First-principles data

With HSE06, we obtain for F-43m CdS(110) on I-42d CuAlTe2(110) (remark: this method missed its lab check) a band offset CBM(film) − CBM(substrate) of -1.57 eV.
Calculations on crystalline Ti3TaC4 on amorphous ZrO2 with 7 O/nm² between them with r2SCAN with HSE06 band edges (remark: a learned potential made the glass; doubtful) yield a p-type Schottky barrier of 4.095 eV.